| compound | symmetry | system | method | remark | result |
|---|---|---|---|---|---|
| Y8As3Te4S | R-3m, #166 | neutral S-on-Te antisite defect (site 1 of 2), relative to the pure elements, supercell of 32 atoms | DFT-LDA | doubtful: it includes the strain energy of another functional's geometry | ΔEf -0.48 eV |
| Hf2Zr2TiSe10 | Cm, #8 | two-dimensional structure, 2 ML | HSE06+D3 | - | ionization energy 5.95 eV |
| Au2Cu3InSn6 | Cm | neutral Sn vacancy (next to 4 Au and 2 Cu), 36-atom cell, from the pure elements | DFT (r2SCAN) | - | ΔEf 0.85 eV |
| (100) In2Ga2AlAs5 surface | I-4m2, #119 | 4.1 Å slab | hybrid DFT (HSE06) | - | calculated Eg 2.03 eV |